{"compound": "hexagonal BiSrLi", "space_group": "P63/mmc", "system": "temperature: 600, bands: hse06, carriers: electrons, doping: 19", "method": "AMSET without the carriers' screening of phonons (r2SCAN's bands fitted to HSE06's, with spin-orbit coupling)", "Seebeck coefficient calculated with AMSET at 600 K and an electron concentration of 10¹⁹ cm⁻³ [uV/K]": -398}
{"compound": "rhombohedral ScNaTe2", "space_group": "R-3m", "system": "temperature: 600, bands: hse06, carriers: electrons, doping: 19", "method": "AMSET without the carriers' screening of phonons (r2SCAN's bands fitted to HSE06's, with spin-orbit coupling)", "Seebeck coefficient calculated with AMSET at 600 K and an electron concentration of 10¹⁹ cm⁻³ [uV/K]": -446}